Computed values

| formula | symmetry | system | method | remark | result |
|---|---|---|---|---|---|
| YAu3 | Pm-3n | 197Au Mössbauer spectrum | r2SCAN | - | quadrupole splitting (Au) -2.61 mm/s; field gradient Vzz (Au) -24.6 ×10²¹ V/m²; field gradient's asymmetry (Au) 0.00 |
| orthorhombic ordered CuGe0.5Si0.5Te2 | Fmm2 | - | r2SCAN+rVV10 | - | elastic constant (C55) 18.7 GPa |
| K2Mg5Sn3 | I4/mmm | holes | HSE06 + spin-orbit coupling | - | Seebeck coefficient at 600 K (doping 1e+20 per cm³) -7 μV/K |
| hexagonal Sn3IrRh2Mg3 | P-62m | 193Ir Mössbauer spectrum | r2SCAN | - | quadrupole splitting (Ir) 3.82 mm/s; field gradient Vzz (Ir) 24.8 ×10²¹ V/m²; field gradient's asymmetry (Ir) 0.00 |
| hexagonal scandium selenite | P6_3/m | for T = 300 K | r2SCAN | - | lattice thermal conductivity (a) 0.90 W/(m K); lattice thermal conductivity (b) 0.90 W/(m K); lattice thermal conductivity (c) 3.2 W/(m K) |
| rhombohedral Ga4CdAs4S | R3m | electrons as charge carriers | HSE06 + spin-orbit coupling | - | highest power factor over relaxation time (900 K) 18 ×10¹⁰ W/(m K² s) |
| cubic Ta4CN3 | Pm-3m | - | r2SCAN | - | lowest plasmon 18.69 eV |
| tetragonal Sn2AuCuLa | P4/nmm | - | r2SCAN | - | field gradient Vzz (Cu) -0.02 ×10²¹ V/m²; field gradient Vzz (Au) -10.3 ×10²¹ V/m² |
| rhombohedral Rh2La3 | R-3 | - | r2SCAN | - | states at the Fermi level 0.65 per eV per atom |
| amorphous Sr0.8Zr0.2O1.2 on GaN | - | - | r2SCAN with hybrid band edges | a learned potential made the glass; this method failed a lab check: barrier for electrons | electron barrier 1.609 eV |
| HgZnSeS | R3m | - | r2SCAN+rVV10 | - | rms displacement along one axis at 0 K (Hg) 0.048 Å; rms displacement along one axis at 0 K (Zn) 0.050 Å; rms displacement along one axis at 0 K (Se) 0.044 Å; rms displacement along one axis at 0 K (S) 0.054 Å |
| triclinic Ru2Sr3O9 | P-1 | - | r2SCAN | - | electron density of states mass 4.2 m_e; effective density of conduction states at 300 K 2.2e+20 per cm³; distance to the next conduction band of its spin 0.04 eV; distance to the conduction bottom of the other spin 0.19 eV; hole mass 7.4 m_e; hole density of states mass 4.7 m_e |
| cubic ytterbium hexaboride | Pm-3m | electrons as charge carriers | HSE06 + spin-orbit coupling | - | Seebeck coefficient at 900 K (doping 1e+18 per cm³) -74 μV/K; Seebeck coefficient at 900 K (doping 1e+19 per cm³) -74 μV/K; Seebeck coefficient at 900 K (doping 1e+20 per cm³) -75 μV/K; Seebeck coefficient at 900 K (doping 1e+21 per cm³) -50 μV/K |
| YGa6 on AlGaSb2(001) | - | - | r2SCAN | - | interface energy 0.11 J/m² |
| KSe3 | C2 | holes | r2SCAN + spin-orbit coupling | The undoped crystal's own electrons and holes change the coefficient by 10 μV/K or more up to 10¹⁸ per cm³ at 600 K and up to 10¹⁹ at 900 K, and the second set's often at heavier doping and lower temperature too. Those values, of which some even have their sign reversed, hang on the gap, and on giving electrons and holes the same relaxation time. r2SCAN usually makes a gap too narrow. HSE06 gives these bands a gap of 1.12 eV | Seebeck coefficient at 900 K (doping 1e+18 per cm³) -5 μV/K |
| monoclinic In4Au2Ca3 | C2/m | - | r2SCAN | - | field gradient Vzz (Au) 37.6 ×10²¹ V/m²; field gradient's asymmetry (Au) 0.03; quadrupole coupling size (Au) 497 MHz; highest NQR line (Au) 248 MHz |
| hexagonal AlMnNd3S7 | P6_3 | - | r2SCAN | - | mean field temperature without 4f moments 344 K; Curie Weiss temperature without 4f moments -354 K; magnon bandwidth 36 meV; fastest magnon speed 17 km/s |
| trigonal MoTaHfO6 | P-31c | - | r2SCAN + spin-orbit coupling | - | orbital moments (spins along c, Mo) -0.086 μB; orbital moments (spins along [1 −1 0], Mo) -0.075 μB |
| monoclinic OsTl2K2O6 | C2/m | - | r2SCAN | - | field gradient Vzz (Os) 19.7 ×10²¹ V/m²; field gradient's asymmetry (Os) 0.37; quadrupole coupling size (Os) 409 MHz; highest NQR line (Os) 209 MHz |
| orthorhombic Sn2AuSr | Cmcm | - | r2SCAN | - | quadrupole coupling size (Au) 88.1 MHz; highest NQR line (Au) 44.1 MHz |
| tetragonal Al2Ir2CoMnZr2 | P-4m2 | - | r2SCAN + spin-orbit coupling | - | orbital moments (spins along c, Zr) -0.008 μB; orbital moments (spins along c, Mn) 0.023 μB; orbital moments (spins along c, Co) 0.037 μB; orbital moments (spins along a, Zr) -0.012 μB; orbital moments (spins along a, Mn) 0.021 μB; orbital moments (spins along a, Co) 0.040 μB |
| monoclinic AuSiTe | C2/m | - | r2SCAN+rVV10 | - | field gradient Vzz (Au) -29.2 ×10²¹ V/m²; field gradient's asymmetry (Au) 0.95; quadrupole coupling size (Au) 386 MHz; highest NQR line (Au) 220 MHz |
| Sr3Al2Ge2 | Immm | holes | HSE06 + spin-orbit coupling | - | Seebeck coefficient at 300 K (doping 1e+21 per cm³) -6 μV/K |
| tetragonal Fe3MnZr4 | P4/mmm | - | r2SCAN | - | mean spins with what they induce (Mn) 2.76 μB |